DFT results

According to rev-vdW-DF2, Me-amd* + HCOOH* → HMe-amd* + HCOO* on the Cu(111) surface (HMe-amd: N,N'-dimethylacetamidine, Me-amd: N,N'-dimethylacetamidinate) has an oxygen-hydrogen distance in the activated complex (bond being broken) of 1.15 Å, a r(N···H) of the newly forming bond in the transition structure of 1.39 Å, an imaginary frequency of the transition state (magnitude, rigid slab) of 545 cm^-1, a net Bader charge of the adsorbate at the transition state of -0.58 e and a zero-point vibrational energy correction to the forward reaction barrier of -0.07 eV.

According to rev-vdW-DF2, the dissociation of adsorbed CHOH into adsorbed HCO and H on W(110) has an oxygen-hydrogen distance in the activated complex (bond being broken) of 1.30 Å, an imaginary frequency of the transition state (magnitude, rigid slab) of 1431 cm^-1, a net Bader charge of the adsorbate at the transition state of -0.98 e and a zero-point vibrational energy correction to the forward reaction barrier of -0.17 eV.

At the rev-vdW-DF2 level, the reaction Hacac* → acac* + H* on Al/Co-terminated CoAl(110) (Hacac: acetylacetone (enol), acac: acetylacetonate) shows an oxygen-hydrogen distance in the activated complex (bond being broken) of 1.25 Å, an imaginary frequency of the transition state (magnitude, rigid slab) of 1230 cm^-1, a net Bader charge of the adsorbate at the transition state of -1.63 e and a zero-point vibrational energy correction to the forward reaction barrier of -0.17 eV.

According to rev-vdW-DF2, the reaction HCOOH* → HCOO* + H* on Co(0001) has an oxygen-hydrogen distance in the activated complex (bond being broken) of 1.48 Å, an imaginary frequency of the transition state (magnitude, rigid slab) of 747 cm^-1, a net Bader charge of the adsorbate at the transition state of -0.52 e and a zero-point vibrational energy correction to the forward reaction barrier of -0.20 eV.

At the rev-vdW-DF2 level, Me-amd* + H₂O* → HMe-amd* + OH* on the Ni(111) surface (HMe-amd: N,N'-dimethylacetamidine, Me-amd: N,N'-dimethylacetamidinate) shows an oxygen-hydrogen distance in the activated complex (bond being broken) of 1.24 Å, a r(N···H) of the newly forming bond in the transition structure of 1.28 Å, an imaginary frequency of the transition state (magnitude, rigid slab) of 960 cm^-1, a net Bader charge of the adsorbate at the transition state of -0.70 e and a zero-point vibrational energy correction to the forward reaction barrier of -0.11 eV.

According to rev-vdW-DF2, the reaction CH3CH2OH* + F* → CH3CH2O* + HF* on Mo(110) precovered with 10.7 F per nm² (1.12 nm² cell) (remark: the layer has a lower arrangement that the search missed) has an oxygen-hydrogen distance in the activated complex (bond being broken) of 2.09 Å, a r(H···F) of the newly forming bond in the transition structure of 0.94 Å, an imaginary frequency of the transition state (magnitude, rigid slab) of 305 cm^-1, a net Bader charge of the adsorbate at the transition state of -0.50 e and a zero-point vibrational energy correction to the forward reaction barrier of -0.08 eV.

At the rev-vdW-DF2 level, protonation of adsorbed acac by HCOOH* to form Hacac* and HCOO* on Ru(0001) (Hacac: acetylacetone (enol), acac: acetylacetonate) shows an oxygen-hydrogen distance in the activated complex (bond being broken) of 1.15 Å, a r(O···H) of the newly forming bond in the transition structure of 1.32 Å, an imaginary frequency of the transition state (magnitude, rigid slab) of 573 cm^-1, a net Bader charge of the adsorbate at the transition state of -0.91 e and a zero-point vibrational energy correction to the forward reaction barrier of -0.15 eV.

According to rev-vdW-DF2, the reaction CH3NCHC(CH2)OH* → CH3NCHC(CH2)O* + H* on Ni-terminated δ-Ni2Si(100) (axes b < a < c) has an oxygen-hydrogen distance in the activated complex (bond being broken) of 1.50 Å, an imaginary frequency of the transition state (magnitude, rigid slab) of 787 cm^-1, a net Bader charge of the adsorbate at the transition state of -0.59 e and a zero-point vibrational energy correction to the forward reaction barrier of -0.20 eV.

At the rev-vdW-DF2 level, the dissociation of adsorbed CCOH into adsorbed CCO and H on Ir(211) shows an oxygen-hydrogen distance in the activated complex (bond being broken) of 1.39 Å, an imaginary frequency of the transition state (magnitude, rigid slab) of 1184 cm^-1, a net Bader charge of the adsorbate at the transition state of -0.40 e and a zero-point vibrational energy correction to the forward reaction barrier of -0.19 eV.

At the rev-vdW-DF2 level, the surface step H₂O* + Cl* → HCl* + OH* on the Co/Si-terminated (110) face of CoSi₂ shows an oxygen-hydrogen distance in the activated complex (bond being broken) of 1.88 Å, a r(H···Cl) of the newly forming bond in the transition structure of 1.32 Å, an imaginary frequency of the transition state (magnitude, rigid slab) of 83 cm^-1, a net Bader charge of the adsorbate at the transition state of -0.77 e and a zero-point vibrational energy correction to the forward reaction barrier of -0.09 eV.

According to rev-vdW-DF2, surface decomposition of MoO(OH)* to MoO₂* + H* on the Si termination of Mo₅Si₃(110) has an oxygen-hydrogen distance in the activated complex (bond being broken) of 1.28 Å, an imaginary frequency of the transition state (magnitude, rigid slab) of 1308 cm^-1, a net Bader charge of the adsorbate at the transition state of -0.80 e and a zero-point vibrational energy correction to the forward reaction barrier of -0.16 eV.

At the rev-vdW-DF2 level, the reaction Hdmap* → dmap* + H* on Si-terminated NiSi2(111) (Hdmap: 1-dimethylamino-2-propanol, dmap: 1-dimethylamino-2-propoxide) shows an oxygen-hydrogen distance in the activated complex (bond being broken) of 1.28 Å, an imaginary frequency of the transition state (magnitude, rigid slab) of 1376 cm^-1, a net Bader charge of the adsorbate at the transition state of -0.45 e and a zero-point vibrational energy correction to the forward reaction barrier of -0.19 eV.

At the rev-vdW-DF2 level, the reaction H2O* → OH* + H* on Sc/Si-terminated ScSi(010) (axes c < a < b) shows an oxygen-hydrogen distance in the activated complex (bond being broken) of 1.34 Å, an imaginary frequency of the transition state (magnitude, rigid slab) of 963 cm^-1, a net Bader charge of the adsorbate at the transition state of -0.66 e and a zero-point vibrational energy correction to the forward reaction barrier of -0.20 eV.

According to rev-vdW-DF2, the reaction hfac* + H2O* → Hhfac* + OH* on Rh(211) (Hhfac: hexafluoroacetylacetone (enol), hfac: hexafluoroacetylacetonate) has an oxygen-hydrogen distance in the activated complex (bond being broken) of 1.29 Å, a r(O···H) of the newly forming bond in the transition structure of 1.18 Å, an imaginary frequency of the transition state (magnitude, rigid slab) of 911 cm^-1, a net Bader charge of the adsorbate at the transition state of -1.18 e and a zero-point vibrational energy correction to the forward reaction barrier of -0.09 eV.

According to rev-vdW-DF2, the dissociation of adsorbed CH₂OH into adsorbed HCHO and H on Pt(111) has an oxygen-hydrogen distance in the activated complex (bond being broken) of 1.54 Å, an imaginary frequency of the transition state (magnitude, rigid slab) of 602 cm^-1, a net Bader charge of the adsorbate at the transition state of -0.06 e and a zero-point vibrational energy correction to the forward reaction barrier of -0.17 eV.

At the rev-vdW-DF2 level, surface decomposition of CH₂OH* to HCHO* + H* on the Si termination of TaSi₂(101̄2) shows an oxygen-hydrogen distance in the activated complex (bond being broken) of 1.43 Å, an imaginary frequency of the transition state (magnitude, rigid slab) of 1284 cm^-1, a net Bader charge of the adsorbate at the transition state of -1.14 e and a zero-point vibrational energy correction to the forward reaction barrier of -0.20 eV.